Calculated properties

- monoclinic HgTl2F8 (C2/m): DFT-HSE06 calculated minimum vertical gap between the valence and conduction bands 2.72 eV, calculated band gap with SOC 2.57 eV, calculated SOC-corrected minimum direct gap 2.62 eV
- tetragonal SnGa4Ba2Ge3 (P-4m2): DFT-r2SCAN number of 5s electrons per tin atom in filled states 1.4, occupied Sn 5s band centre relative to EF -7.40 eV, number of 5p electrons per tin atom in filled states 2.8, occupied Sn 5p band centre relative to EF -3.35 eV, number of 4s electrons per germanium atom in filled states 1.4, occupied Ge 4s band centre relative to EF -8.59 eV
- La3Ir2Sn4 (C2/m): DFT-r2SCAN elastic stiffness C44 32.4 GPa, elastic stiffness C55 25.6 GPa, elastic stiffness C66 58.0 GPa, elastic stiffness C15 4.1 GPa, elastic stiffness C25 4.9 GPa, elastic stiffness C35 -18.9 GPa
- orthorhombic IrRhFe3 (Cmcm): DFT-r2SCAN net magnetic moment μ 2.29 μB per atom
- monoclinic LaSr2KTe4 (P2/m): r²SCAN+rVV10 absolute value of eQV_zz/h at the lanthanum nucleus 27.2 MHz, highest pure quadrupole resonance frequency of lanthanum 5.82 MHz
- orthorhombic ZnPt3Ba4 (Pmm2): DFT-r2SCAN imaginary dielectric function ε2 (interband only) at 0.5 eV 21, imaginary dielectric function ε2 (interband only) at 0.75 eV 17, imaginary dielectric function ε2 (interband only) at 1 eV 12, imaginary dielectric function ε2 (interband only) at 1.25 eV 13, imaginary dielectric function ε2 (interband only) at 1.5 eV 14, imaginary dielectric function ε2 (interband only) at 2 eV 13
- rhombohedral WHfNa2O6 (R-3): DFT-r2SCAN E_coh with spin-orbit coupling 6.02 eV/atom
- rhombohedral LaKTeSe (R3m): r²SCAN+rVV10 number of 3p electrons per potassium atom in filled states 6.0, DOS-weighted average of E − E_VBM over occupied K 3p states -13.29 eV, number of 5d electrons per lanthanum atom in filled states 1.8, number of 4f electrons per lanthanum atom in filled states 0.2, DOS-weighted average of E − E_VBM over occupied La 4f states -0.85 eV, number of 5s electrons per tellurium atom in filled states 1.7
- B6O (R-3m): DFT-r2SCAN average electron effective mass 0.33 m0
- orthorhombic CuRhMg3 (Cmcm): DFT-r2SCAN mean Mg Bader volume 6.8 Å3, mean Rh Bader volume 35.8 Å3, mean Cu Bader volume 25.0 Å3
- Er4Ni2InGe4 (C2/m): DFT-r2SCAN worst-axis ρ0λ 43.3 ×10⁻¹⁶ Ω m²
- Hf2Hg (I4/mmm): DFT-r2SCAN mean Hf Bader volume 18.3 Å3, mean Hg Bader volume 26.1 Å3
- tetragonal Mg2AgGeSe4 (I-42m): r²SCAN+rVV10 zz component of the Ag electric-field-gradient tensor in its principal axis system 2.76 ×10²¹ V/m², electric field gradient asymmetry η at the silver nucleus 0.00, zz component of the Mg electric-field-gradient tensor in its principal axis system 0.34 ×10²¹ V/m², electric field gradient asymmetry η at the magnesium nucleus 0.00, absolute value of eQV_zz/h at the magnesium nucleus 1.62 MHz, highest pure quadrupole resonance frequency of magnesium 0.487 MHz
- cubic K4H3F (Pm-3m): r²SCAN + spin-orbit coupling r2SCAN gap with SOC 3.89 eV
- monoclinic Np2AgK3Se6 (C2/m): r²SCAN+rVV10 largest magnetic moment from the spin density integrated over an atomic sphere 3.06 Bohr magnetons
- tetragonal Ga4Cu3Ca (P4/mmm): DFT-r2SCAN average partial charge on calcium by Bader partitioning 1.41 e, average partial charge on copper by Bader partitioning -0.58 e, average partial charge on gallium by Bader partitioning 0.09 e
- RbYTe4 (P4/nbm): r²SCAN+rVV10 shortest Te–Te bond length 2.80 Å, minimum Y–Te interatomic distance 3.20 Å, minimum Rb–Te interatomic distance 3.74 Å
- triclinic Fe5SbP6O24 (P1): r²SCAN+U elastic stiffness C45 -8.2 GPa, elastic stiffness C46 -1.4 GPa, elastic stiffness C56 4.7 GPa
- tetragonal Mn2Rb3I2Cl5 (I4/mmm): r²SCAN+U+rVV10 number of 3p electrons per chlorine atom in filled states 5.7, DOS-weighted average of E − E_VBM over occupied Cl 3p states -2.32 eV
- tetragonal BiLa5Te4 (I4/mmm): r²SCAN+rVV10 density of states at the Fermi energy including spin-orbit interaction 0.62 per eV per atom
- Zr2Ni4GaSb (P-3m1): DFT-r2SCAN real dielectric function ε1(633 nm) 12, imaginary part of the dielectric function at 633 nm 16
- rhombohedral HgPbBr2 (R-3m): r²SCAN shifted to the HSE06 gap + spin-orbit coupling ordinary index no at 589 nm (E ⊥ c) 2.63, index of refraction for c-polarized light (589 nm) 2.66
- SnNbF6 (C2/m), 119Sn Mössbauer spectrum: DFT-r2SCAN isomer shift at Sn nuclei (CaSnO3 or SnO2 standard) 4.66 mm/s, Mössbauer quadrupole splitting of tin -0.23 mm/s, zz component of the Sn electric-field-gradient tensor in its principal axis system 2.45 ×10²¹ V/m², electric field gradient asymmetry η at the tin nucleus 0.89
- rhombohedral Zn4CdSe5 (R3m): DFT-r2SCAN number of 4d electrons per cadmium atom in filled states 10, DOS-weighted average of E − E_VBM over occupied Cd 4d states -8.06 eV, number of 3d electrons per zinc atom in filled states 10, DOS-weighted average of E − E_VBM over occupied Zn 3d states -6.58 eV, number of 4p electrons per selenium atom in filled states 5.2, DOS-weighted average of E − E_VBM over occupied Se 4p states -2.55 eV
- Sr2CeHfAs4 (P2/m): r²SCAN+rVV10 number of 4p electrons per arsenic atom in filled states 4.1, DOS-weighted average of E − E_VBM over occupied As 4p states -1.83 eV
- tetragonal TaTl2RbSe4 (I-42m): DFT-HSE06 calculated Eg 2.90 eV
- Cu4Au3In (Pmma): DFT-r2SCAN average partial charge on copper by Bader partitioning 0.22 e, average partial charge on gold by Bader partitioning -0.49 e, average partial charge on indium by Bader partitioning 0.58 e
- orthorhombic Sn4PtRhCa2 (Amm2): DFT-r2SCAN average imaginary part of the interband relative permittivity (800–2500 nm) 24
- hexagonal CoZr6Se2 (P-62m): DFT-r2SCAN worst-axis ρ0λ 54.6 ×10⁻¹⁶ Ω m²
- tetragonal Ga2Cu9Y (I41/amd): DFT-r2SCAN shortest Cu–Cu bond length 2.44 Å, minimum Cu–Ga interatomic distance 2.46 Å, minimum Y–Cu interatomic distance 3.13 Å
- tetragonal In2Hg5Se8 (I-4m2): r²SCAN+rVV10 formation energy relative to the convex hull 9 meV atom⁻¹, atomisation energy per atom 2.44 eV/atom, D_calc 7.24 g/cc, E_form (SOC) -0.403 eV/atom [experimental value: In2Hg5Se8 (cubic): density 7.3918 g/cm³ (from X-ray lattice parameters)]
- NaPdH2 (P4/mmm): DFT-r2SCAN absolute value of eQV_zz/h at the palladium nucleus 148 MHz, highest pure quadrupole resonance frequency of palladium 44.4 MHz, zz component of the H electric-field-gradient tensor in its principal axis system 0.89 ×10²¹ V/m², electric field gradient asymmetry η at the hydrogen nucleus 0.03, absolute value of eQV_zz/h at the hydrogen nucleus 0.062 MHz, highest pure quadrupole resonance frequency of hydrogen 0.047 MHz